Calculated properties

| Compound | Symmetry | Theory | Result |
|---|---|---|---|
| Ti2Ni2In | P4/mbm, #127 | r2SCAN meta-GGA | shear modulus 73 GPa; Young's modulus (Y) 189 GPa |
| ZrMn2Ru3(10-12) surface | P-3m1, #164 | r2SCAN meta-GGA | surface energy σ 2.06 J/m² |